Simulation summary

Within PBEsol ΔSCF on r2SCAN geometries, Mg on Ga's site next to a vacancy of As in zinc-blende GaAs (F-43m) (charge +2, atom: As with 3 Ga at 2.42 to 2.45 Å and 1 Mg at 2.49 Å, 2.5 Å from the defect) (remark: such values missed their lab check; one k-point can split like atoms by about 0.3 eV) is found to have a ΔBE(As 3d) vs. defect-free bulk of 0.03 eV.